HSE06@PBE gives In2AlN3 (space group Imm2) a calculated E_g^dir of 1.560 eV.